First-principles data

With DFT (PBEsol), we obtain for AgCaNi (Imma, orthorhombic) (remark: without LO-TO splitting) a top optical phonon of 233 cm⁻¹. With DFT (r2SCAN), we obtain for NbPt₃ (Pm-3m, cubic) (remark: without LO-TO splitting) a top optical phonon of 167 cm⁻¹.